B3PW91 run on TlPSSe2 (Immm) finished: volume = 29.6 Å³/atom
DFT (PBEsol) run on HgZn4Te5 (R3m), +3% uniaxial strain along [1-100] finished: volume = 29.5 Å³/atom
DFT (PBEsol) run on Au3AgZn2 (P4/mmm) finished: volume = 15.8 Å³/atom
HSE06 hybrid DFT run on KMgCuS2 (P2/c), at 1.5 GPa finished: volume = 22.8 Å³/atom